Q: What does HSE06 give for Ag$_2$NiO$_4$Pt in P2/m, monoclinic?
A: The lattice parameter a is 6.174 Å, the lattice parameter b is 2.931 Å, the unit cell dimension c is 6.365 Å, the ρ$_{calc}$ is 8.624 g/cc, the mean nearest-neighbour (NN) spacing is 1.994 Å and the conventional unit cell angle β is 116.9 °.